DFT results

Compound & Space group & System & Theory & Calculated smallest direct gap [eV] \\
\hline
RbCuTiN2 & P-4m2 & - & DFT-PBE & 1.254 \\
TaNbO5 & Pm & - & DFT-PBEsol & 2.503 \\
LiYPCl & R3m & +1.5% biaxial strain in the (0001) plane & HSE06@PBE & 3.273 \\
ordered Al0.75Ga0.25P & P-43m & biaxially strained by -0.8% in the (111) plane & GW (G₀W₀@PBEsol) & 2.148 \\
ordered Ge0.625Si0.375 & R3m & uniaxially strained by +1.5% along [0001] & B3PW91 & 1.837 \\
Al3P2As & Imm2 & - & r2SCAN+D3(BJ) & 1.923 \\
SnCO4 & I-4 & biaxially strained by -2.4% in the (001) plane & GW (G₀W₀@PBE) & 5.272 \\
barium selenate & F-43m & - & WC & 3.357 \\